Calculations on VTe (P4/nmm) with r2SCAN+rVV10 yield a rigidity modulus of 17.5 GPa, a Young's modulus E of 42.7 GPa, a Poisson ratio of 0.22, a ρ_calc of 5.83 g/cm³, an inverse volume compressibility of 24.1 GPa and a universal anisotropic index of 1.0.